Calculated properties

r2SCAN run on LaCd11 [#141] finished: formation energy = -0.18 eV/atom
evGW0 run on Ba3SrGa2Sb2O12 [#160] finished: calculated band gap = 4.65 eV